r2SCAN+rVV10 gives the band of the bend of CH bonded to two C and Hf (mixed with the rock of CH3 bonded to N; the 2nd highest in wavenumber of 5 such; 2 modes per cell) at the reacting site before the step O-Hf(C5H5)(NMe2)2* → O-HfH(C5H5)(NMe2)* + MeN=CH2 (earlier: HfCp(NMe2)3 binds at O-H and loses NMe2 as HNMe2) on alpha-cristobalite SiO₂ (101) surface carrying 4.9 × 10¹⁴ single silanols/cm² (1.6 nm² cell) (remark: such values missed their lab check in r2SCAN+rVV10) a harmonic wavenumber of the band's lowest mode of 1084 cm-1 and a harmonic wavenumber of the band's highest mode of 1093 cm-1.